Calculated properties

formula & system & functional & remark & Ti 2p3/2 core-level binding energy relative to E_F (calibrated against one experimental peak) [eV] \\
\hline
clean TiN(100) surface & surface Ti atom (bonded to 5 N, and to N of the adsorbate; 0.1 Å above the adsorbate-free surface's top heavy atom) beside intact adsorbed pyridine, adsorbate coverage of 0.86 per nm² & PBEsol ΔSCF on r2SCAN+rVV10 geometries & its lab check passed, but had no case like this; its calibration, in a metal, may not carry over & 455.05 \\